Computed values

Formula, System, Functional, Remark, "O K-edge XANES peak height (absolute cross section, peak 1 of 2) [Mb]", Oxygen K-edge photoabsorption cross section at peak 2 of 2 [Mb]
low-density non-crystalline InGaZnO4 (mass density 5.53 g/cm³), "O atom (neighbours Ga at 1.88 Å (which has 4 O), Ga at 1.89 Å (5 O), Ga at 1.93 Å (5 O)), defect-free, quenched sample 7, 1 eV broadening, energy scale calibrated to ZnO's measured peak", LAK with a full core hole on r2SCAN geometries, not checked against measurements; a learned potential made the glass, 1.30, 0.71